Computed values

When Ti4N4SO (Cm) is calculated with r²SCAN (remark: doubtful: the cell and its end members may not have kept one structure), the alloy formation enthalpy from the Cmc21 parent compounds Ti₂N₂O and Ti₂N₂S is 1.199 meV per atom.